PBE gives neutral oxygen in an interstitial position (O_i) in SnHfMg14 (space group Amm2) (simulation box of 32 atoms) a density of states within about 0.4 eV of the Fermi level of 0.459 states/eV per atom.